## W [Im-3m], free-standing 0.67 nm thick (110) film, 3 atomic layers, with 7 F atoms/nm² adsorbed in an ordered layer on the top face, 300 K, current along [1-1-1]
RPBE on rescaled r²SCAN geometries results
remark: not checked against measurements
ballistic electrical conductance per unit transverse length: 8.07 G₀/nm
ballistic conductance normalised to cross-sectional area: 0.922 ×10¹⁵ S/m²
ballistic G/A as a fraction of the bulk value: 1.07
bulk-normalized conductivity (CRTA, same τ as bulk): 0.676
fraction of the adsorbate-free film's ballistic conductance along the same lattice direction: 0.668

## Os [P63/mmc], free-standing 1.78 nm thick (11-20) film, 13 atomic layers, 300 K, current along [0001]
PBEsol + non-self-consistent spin-orbit coupling on rescaled r²SCAN geometries results
remark: not checked against measurements; the relaxation wasn't fully converged; functionals differ widely on its moments
ballistic electrical conductance per unit transverse length: 17.7 G₀/nm
ballistic conductance normalised to cross-sectional area: 0.771 ×10¹⁵ S/m²
ballistic G/A as a fraction of the bulk value: 0.553
bulk-normalized conductivity (CRTA, same τ as bulk): 0.284